Calculated properties

* CsRbZn2P2 [P-3m1], (11-20) surface, 10.2 Å film: LDA (remark: doubtful: it includes the strain energy of another functional's geometry) E_surf 0.5 J/m²
* Ta2W [C2/m, No. 12], Nb(W) center, 1 in 12: WC DOS near EF (about ±0.4 eV) 0.970 states/eV per atom
* Hf5In [P-62m, No. 189]: HSE06 theoretical VBM–CBM gap 0.0 eV
* Pd2SnSe3 [P-3, No. 147], Pd(i)[0] center, 36-atom cell, from the pure elements: LDA (remark: doubtful: it includes the strain energy of another functional's geometry) E_f -0.7 eV
* K4H3F [Pm-3m, No. 221], Va(H)[0] center, 32-atom cell: r2SCAN average outward displacement of the defect's nearest neighbors 0.071 Å, maximum change in position of a host atom 0.080 Å
* RuPt2Al4 [R-3m, No. 166]: LDA DOS near EF (about ±0.4 eV) 0.293 states/eV per atom
* SnTe2 [Pa-3, No. 205], Sb(Te) center, 1 in 16: r2SCAN (remark: doubtful: the average over energy may be far from the value at the Fermi level itself, and can even change the other way) DOS near EF (about ±0.4 eV) 0.223 states/eV per atom
* ZnN4H8Cl2 [C2/m], S substituting for Cl, 1 in 6: HSE06 lattice parameter a 9.130 Å, b 8.099 Å, c-axis length 4.179 Å, mean dopant-site bond length (CN = 5) 2.557 Å, relative change in mean atomic volume 0.374 %
* Ag2HfP2 [C2/m, No. 12]: PBEsol (remark: doubtful: the average over energy may be far from the value at the Fermi level itself, and can even change the other way) DOS near EF (about ±0.4 eV) 0.161 states/eV per atom
* Ta2W3S5Se5 [Cm, No. 8], P(Se) center (site 1 of 5), 1 in 15: vdW-DF-cx (remark: doubtful: it includes the strain energy of another functional's geometry) substitution energy E_sub 1.2 eV
* Sc3TiN4 [Cmmm, No. 65], O(N) center (next to 5 Sc and 1 Ti), 1 in 16: PBEsol DOS near EF (about ±0.4 eV) 0.211 states/eV per atom
* BaSi2 [P6/mmm], W substituting for Si, 1 in 24: WC (remark: doubtful: it includes the strain energy of another functional's geometry) substitution energy E_sub 2.0 eV